Calculated properties

- low-density non-crystalline InGaZnO4 (mass density 4.75 g/cm³), O atom (neighbours Zn at 1.96 Å (which has 4 O), Zn at 2.02 Å (4 O), In at 2.12 Å (3 O), Zn at 2.13 Å (4 O); 3.42 Å from the defect) at an O vacancy (charge +1; the missing O was bonded to 1 In, 1 Ga and 1 Zn; nearest metals In at 1.8 Å, Zn at 2.0 Å, Ga at 2.8 Å, In at 3.6 Å and Zn at 4.0 Å): HSE06 on r2SCAN geometries (remark: not checked against measurements; a learned potential made the glass; this form is never the stable one in HSE06) contact hyperfine parameter for O-17 -55.7 MHz, ¹⁷O hyperfine coupling Axx (smallest-magnitude principal value) -36.4 MHz, intermediate-magnitude principal value of the ¹⁷O hyperfine tensor -36.8 MHz, principal ¹⁷O hyperfine coupling constant of largest magnitude -93.8 MHz